DFT results

At the r2SCAN+U level, Sr8Ti7O20(O2)2 (P21/c) shows an average surface energy of the equilibrium crystal shape of 0.89 J m⁻², a Wulff area fraction of the main facet family of 50 %, an ECS flatness of 1.8 and a formation energy ΔE$_{f}$ for a 5 nm crystallite of -3.151 eV/atom.
At the r²SCAN level, orthorhombic AgTiO$_{2}$F (Ima2, No. 46) shows an energy above the lowest-energy combination of other phases of 18 meV/atom.